Simulation summary

non-crystalline In–Ga–Zn oxide with [In]:[Ga]:[Zn] = 2:3:1, O atom (bonded to 1 In and 2 Ga; 3.91 Å from the defect) at interstitial H (charge -1; as a hydroxyl; nearest metals In at 2.6 Å, Ga at 2.8 Å, In at 2.9 Å, Ga at 3.0 Å and In at 3.1 Å); LAK on r2SCAN geometries (remark: such values missed their lab check; a learned potential made the glass; metals trap two of the electrons, and in HSE06 such forms are almost never as stable as charge +1; includes a lasting rearrangement of the glass); nuclear quadrupole coupling constant C_Q of ¹⁷O 3.86 MHz